Calculated properties

Calculations on As₄BeCdSi₂ in I4̄, No. 82 with r2SCAN meta-GGA (remark: without LO-TO splitting) yield a top optical phonon of 472 cm⁻¹.

With HSE06 hybrid DFT, we obtain for SrCaAl in P4/nmm (on the lattice of SrCaZn) (remark: without LO-TO splitting) a top optical phonon of 208 cm⁻¹.

Calculations on Ba₂Cl₆Sr in P6̄2m, No. 189 (+3% [11̄00]/[0001] shear strain) with DFT (PBEsol) (remark: without LO-TO splitting) yield a top optical phonon of 228 cm⁻¹.

Calculations on Ag₂CdSSeSnTe₂ in Cm, No. 8 with DFT (PBEsol) (remark: without LO-TO splitting) yield a top optical phonon of 286 cm⁻¹.

Calculations on AgAsO₃ in C2/m, No. 12 with DFT (PBEsol) (remark: without LO-TO splitting) yield a top optical phonon of 706 cm⁻¹.

With DFT-LDA, we obtain for Br₂HgI₂Pb in C2/m, No. 12 (remark: without LO-TO splitting) a top optical phonon of 131 cm⁻¹.

With EAM (force field), we obtain for Ag₄AlTi in Cmmm, No. 65 (remark: without LO-TO splitting) a top optical phonon of 219 cm⁻¹.

Calculations on AlBrI₂ in Cm, No. 8 with PET-OMAD-S+D3(BJ) (machine-learned potential) (remark: without LO-TO splitting) yield a top optical phonon of 425 cm⁻¹.

Calculations on Ga₂GeRb₂Si in P6̄m2, No. 187 with DFT-LDA (remark: without LO-TO splitting) yield a top optical phonon of 367 cm⁻¹.

Calculations on SnPbInI7 in Cm with DFT (PBEsol) (remark: without LO-TO splitting) yield a top optical phonon of 174 cm⁻¹.

Calculations on FeNbV in Imma, No. 74 with r2SCAN meta-GGA (remark: without LO-TO splitting) yield a top optical phonon of 388 cm⁻¹.

Calculations on wurtzite magnesium telluride in P6₃mc, No. 186 (external pressure of 3 GPa) with r2SCAN meta-GGA (remark: without LO-TO splitting) yield a top optical phonon of 288 cm⁻¹.

With r²SCAN+rVV10, we obtain for Se₄Sn₃Te₂ in P3̄m1, No. 164 (using the Pt₃Se₄Te₂ cell parameters) (remark: without LO-TO splitting) a top optical phonon of 245 cm⁻¹.

Calculations on AlBGaInP₄ in I4̄, No. 82 with DFT (PBEsol) (remark: without LO-TO splitting) yield a top optical phonon of 623 cm⁻¹.

Calculations on Se₃Sn₂TeZn₂ in C2, No. 5 with r2SCAN meta-GGA (remark: doubtful: it relaxed to a cell whose proportions differ from the given one's by over 8%; without LO-TO splitting) yield a top optical phonon of 208 cm⁻¹.

Calculations on D022-GaMn₃ (-1% uniaxial strain parallel to [001]) with DFT (PBEsol) (remark: without LO-TO splitting) yield a top optical phonon of 279 cm⁻¹.